Simulation summary

CaZn₂PAs (P2/m, no. 10); LDA; calculated band gap: 0.0 eV
ZrSnS2Se2 (Cm), -2.4% biaxial strain in the (100) plane; PBE+D3(BJ); calculated band gap: 0.0 eV